DFT results

crystal  symmetry  system  theory  remark  electron affinity [eV]
CsTlClI  P4mm  (110) surface, 6.8 Å film  HSE06@PBE  -  1.32
paraguanajuatite (bismuth triselenide)  -  freestanding sheet, thickness of 3 layers  r2SCAN+D3(BJ)  -  5.05
Bi2SSeTe  R3m  sheet, 1 layer  PBE+D3  doubtful  4.93
germanium oxide  P43212  (100) facet, thickness t = 10.0 Å  DFT-r2SCAN  -  5.01
Bi5SbSe9  -  sheet  r2SCAN+D4  doubtful  4.93
rhombohedral bismuth iodide  -  freestanding sheet, 1-layer  DFT (LDA)  -  4.25
KInTe2  I4/mcm  (101) facet, thickness t = 11.4 Å  rSCAN  -  3.53
GaNO4  I-4  (100) facet, thickness t = 6.8 Å  DFT (LDA)  -  4.97